Simulation summary

Within DFT-HSE06, a (001) slab of N3 Sc2 Zr2 (about 11 Å thick (on the ordered crystal's own axes), with Hf for the outermost Zr) is found to have a near-Fermi-level density of states (DOS, window half-width ≈ 0.2 eV) of 0.380 states/eV per atom.
Within r²SCAN+rVV10, a neutral Ti vacancy in FeTi2O5 (space group P-1) (32-atom cell) is found to have a net spin magnetic moment per cell of 0.000 μ_B and a max. atomic spin moment ms of 3.936 μ_B.